First-principles data

r2SCAN-D4//ωB97X-D3(BJ) gives the gas-phase dissociation WCl5(OEt) → WCl4(OEt) + Cl (remark: not checked against measurements) a bond dissociation energy (BDE) at 0 K of 2.66 eV. ωB97M-V//ωB97X-D3(BJ) predicts that I atom loss from gaseous SnH3I to form SnH3 (remark: not checked against measurements) has a bond dissociation energy (BDE) at 0 K of 2.69 eV. ωB97M-V//ωB97X-D3(BJ) gives the gas-phase dissociation GaHMe2 → GaMe2 + H (remark: not checked against measurements) a bond dissociation energy (BDE) at 0 K of 3.42 eV. CCSD(T)//ωB97X-D3(BJ) gives the gas-phase dissociation GaH2(NMe3) → GaH2 + NMe3 (remark: not checked against measurements) a bond dissociation energy (BDE) at 0 K of 1.01 eV. B2GP-PLYP-D3(BJ)//ωB97X-D3(BJ) gives I atom loss from gaseous CI4 to form CI3 (remark: not checked against measurements) a bond dissociation energy (BDE) at 0 K of 1.67 eV. ωB97M-V//ωB97X-D3(BJ) gives the gas-phase dissociation TiH4 → TiH3 + H (remark: not checked against measurements) a bond dissociation energy (BDE) at 0 K of 2.26 eV. ωB97M-V//ωB97X-D3(BJ) gives the gas-phase dissociation MoCpH(CO)3 → MoH(CO)3 + Cp (remark: not checked against measurements) a bond dissociation energy (BDE) at 0 K of 5.03 eV. PBE0-D3(BJ)//ωB97X-D3(BJ) gives the gas-phase dissociation Mo(CO)4(CNMe) → Mo(CO)4 + CNMe (CNMe: methyl isocyanide) (remark: not checked against measurements) a bond dissociation energy (BDE) at 0 K of 1.88 eV.